DFT results

| crystal | symmetry | case | method | remark | result |
|---|---|---|---|---|---|
| bixbyite indium(III) oxide | No. 206 | indium-site cobalt, 6-coordinate In site, mean In–O bond length 2.18 Å, spin-only moments 3 μB (charge +1) and 4 μB (charge 0), charge +1 in a higher-lying local minimum | r2SCAN | a lower electronic state was found; the spin is unsure; such energies were too low in their lab check | vertical transition energy for radiative electron capture, initial charge state +1 0.11 eV |
| monoclinic HfO2 | P21/c | Si on Hf's site next to a vacancy of O, on the O site with 3 Hf neighbours at a mean 2.08 Å, net spin 1 μB at charge +1 and 0 μB at charge 0, in a metastable form at charge +1 | HISS | one charge is never the lowest (negative U); the host also self-traps holes; such values missed their lab check | classical (Franck-Condon) emission energy for radiative hole capture at charge 0 2.45 eV; optical ionization energy (vertical) for hole detrapping from charge +1 5.69 eV |
| diamond cubic silicon | - | substitutional selenium dopant paired with a substitutional zinc dopant, M_tot = 1 μ_B at q = +1, M_tot = 0 μ_B at q = 0 | HSE06 | such energies were too low in their lab check | vertical transition energy for radiative electron capture, initial charge state +1 0.97 eV; optical ionization energy (vertical) for hole detrapping from charge +1 0.17 eV |
| cubic diamond (carbon) | - | substitutional yttrium dopant, M_tot = 1 μ_B at q = 0, M_tot = 0 μ_B at q = -1 | r2SCAN | such energies were too low in their lab check | vertical transition energy for radiative electron capture, initial charge state 0 2.06 eV; E_abs for electron photoemission to the conduction band from q = -1 (vertical) 2.86 eV; classical (Franck-Condon) emission energy for radiative hole capture at charge -1 1.50 eV; optical ionization energy (vertical) for hole detrapping from charge 0 2.30 eV |
| monoclinic gallium(III) oxide | - | gallium-site titanium paired with an oxygen vacancy, Ga site: 6-fold O coordination, mean distance 2.00 Å, O site: 3-fold Ga coordination, mean distance 1.87 Å, net moment 0 μB (q = +1) and 1 μB (q = 0) | r2SCAN | the pair isn't bound at some charges; the host also self-traps holes; such energies were too low in their lab check | classical (Franck-Condon) emission energy for radiative hole capture at charge 0 1.72 eV |
| α-gallium(III) nitride | - | gallium-site magnesium paired with a gallium vacancy, M_tot = 2 μ_B at q = +2, M_tot = 1 μ_B at q = +1 | HISS | the same atoms are lower as another defect; such values missed their lab check | vertical transition energy for radiative electron capture, initial charge state +2 2.31 eV; E_abs for electron photoemission to the conduction band from q = +1 (vertical) 3.84 eV; classical (Franck-Condon) emission energy for radiative hole capture at charge +1 0.22 eV; optical ionization energy (vertical) for hole detrapping from charge +2 1.75 eV |
| rutile (titania) | - | titanium-site gold, M_tot = 0 μ_B at q = -1, M_tot = 1 μ_B at q = -2 | DD-r²SCAN | depends on the cell's size; a lower state was found; such values missed their lab check | vertical transition energy for radiative electron capture, initial charge state -1 0.22 eV; E_abs for electron photoemission to the conduction band from q = -2 (vertical) 2.24 eV |
| wurtzite AlN | P63mc | Ir on Al's site, net spin 0 μB at charge +2 and 1 μB at charge +1 | HISS | such values missed their lab check | vertical transition energy for radiative electron capture, initial charge state +2 3.88 eV; E_abs for electron photoemission to the conduction band from q = +1 (vertical) 5.55 eV; classical (Franck-Condon) emission energy for radiative hole capture at charge +1 1.07 eV; optical ionization energy (vertical) for hole detrapping from charge +2 2.73 eV |
| HZO (HfZrO4) | No. 7 | hafnium-site tantalum, M_tot = 1 μ_B at q = -2, M_tot = 0 μ_B at q = -3 | HISS | one charge is never the lowest (negative U); a lower electronic state was found; the host also self-traps holes; such values missed their lab check | classical (Franck-Condon) emission energy for radiative hole capture at charge -3 4.60 eV |
| 4H-silicon carbide | No. 186 | silicon-site aluminum paired with silicon-site aluminum, h-site Si next to h-site Si, N↑ − N↓ equivalent to 1 μB with defect charge -1 and 0 μB with defect charge -2 | r2SCAN | the pair isn't bound at some charges; such energies were too low in their lab check | vertical transition energy for radiative electron capture, initial charge state -1 1.78 eV; E_abs for electron photoemission to the conduction band from q = -2 (vertical) 2.18 eV; classical (Franck-Condon) emission energy for radiative hole capture at charge -2 0.43 eV; optical ionization energy (vertical) for hole detrapping from charge -1 0.83 eV |
| periclase (magnesia) | - | magnesium-site mercury, M_tot = 2 μ_B at q = +2, M_tot = 1 μ_B at q = +1 | DD-r²SCAN | such values missed their lab check | vertical transition energy for radiative electron capture, initial charge state +2 6.05 eV; E_abs for electron photoemission to the conduction band from q = +1 (vertical) 8.26 eV; classical (Franck-Condon) emission energy for radiative hole capture at charge +1 0.36 eV; optical ionization energy (vertical) for hole detrapping from charge +2 2.58 eV |
| zinc-blende GaAs | F-43m | interstitial Ta, net spin 3 μB at charge +2 and 2 μB at charge +1 | r2SCAN | such energies were too low in their lab check | vertical transition energy for radiative electron capture, initial charge state +2 0.14 eV; E_abs for electron photoemission to the conduction band from q = +1 (vertical) 0.48 eV; classical (Franck-Condon) emission energy for radiative hole capture at charge +1 0.48 eV; optical ionization energy (vertical) for hole detrapping from charge +2 0.82 eV |
| IGZO (InGaZnO4) | No. 10 | zinc-site aluminum paired with an indium vacancy, ordered cation arrangement, at the In site with 6 O nearest neighbours, mean distance 2.19 Å, net magnetization 2 μB in charge state 0 and 1 μB in charge state -1 | HSE06 | one charge is never the lowest (negative U); the same atoms are lower as another defect; the spin is unsure; such energies were too low in their lab check | vertical transition energy for radiative electron capture, initial charge state 0 0.93 eV; optical ionization energy (vertical) for hole detrapping from charge 0 2.09 eV |
| alpha-aluminum oxide | - | aluminum-site cobalt, total magnetic moment 2 μB for q = 0 and 3 μB for q = -1, metastable configuration at q = 0 | DD-r²SCAN | a lower electronic state was found; such values missed their lab check | vertical transition energy for radiative electron capture, initial charge state 0 5.54 eV; E_abs for electron photoemission to the conduction band from q = -1 (vertical) 8.38 eV; classical (Franck-Condon) emission energy for radiative hole capture at charge -1 1.77 eV; optical ionization energy (vertical) for hole detrapping from charge 0 4.60 eV |
| monoclinic zirconium dioxide | No. 14 | zirconium-site palladium, total magnetic moment 2 μB for q = +2 and 1 μB for q = +1, metastable configuration at q = +2 | DD-r²SCAN | the same atoms are lower as another defect; such values missed their lab check | vertical transition energy for radiative electron capture, initial charge state +2 4.04 eV |
| cubic Y2O3 | Ia-3 | Sn on Y's site, on the Y site with 6 O neighbours at a mean 2.28 Å, net spin 1 μB at charge 0 and 0 μB at charge -1 | r2SCAN | one charge is never the lowest (negative U); the host also self-traps holes; such energies were too low in their lab check | classical (Franck-Condon) emission energy for radiative hole capture at charge -1 1.55 eV; optical ionization energy (vertical) for hole detrapping from charge 0 4.15 eV |